{"compound": "ordered K0.5Rb0.5MnF3", "space_group": "Fm-3m", "method": "DFT (r2SCAN)", "remark": "not the ground state", "net magnetization [μ_B/atom]": 1.00}
{"compound": "CrBr2", "space_group": "C2/m", "system": "sheet, 2 layers", "method": "DFT (LDA)", "remark": "not the ground state", "net magnetization [μ_B/atom]": 1.33}
{"compound": "Heusler MnCo2Ti", "method": "DFT (r2SCAN)", "remark": "doubtful", "net magnetization [μ_B/atom]": 1.25}
{"compound": "NbVO4", "space_group": "Cmmm", "method": "DFT (PBEsol)", "net magnetization [μ_B/atom]": 0.31}
{"compound": "NbRuSr2O6(100) surface", "space_group": "I4/m", "system": "film 11.1 angstroms in thickness", "method": "DFT (PBEsol)", "net magnetization [μ_B/atom]": 0.10}
{"compound": "Co2BaAs2(101) surface", "space_group": "I4/mmm", "system": "film 7.3 angstroms in thickness", "method": "DFT (PBEsol)", "remark": "doubtful", "net magnetization [μ_B/atom]": 0.00}
{"compound": "FeRu", "system": "slab cut parallel to the (110) plane, approximately 8 Å thick", "method": "PBE+rVV10L", "net magnetization [μ_B/atom]": 1.47}
{"compound": "B2 FeAl(110) surface", "system": "film 4.0 angstroms in thickness", "method": "DFT (PBE)", "net magnetization [μ_B/atom]": 1.03}
{"compound": "CoCu", "space_group": "R-3m", "method": "DFT (r2SCAN)", "net magnetization [μ_B/atom]": 0.91}
{"compound": "Nb2TiTaO8", "space_group": "Pmmm", "method": "LAK", "net magnetization [μ_B/atom]": 0.17}
{"compound": "Ni2Fe3(10-11) surface", "space_group": "R-3m", "system": "film 9.9 angstroms in thickness", "method": "DFT (PBEsol)", "net magnetization [μ_B/atom]": 1.90}
{"compound": "Co3Ti3SiGe2", "space_group": "P-6", "method": "DFT (PBE)", "net magnetization [μ_B/atom]": 0.06}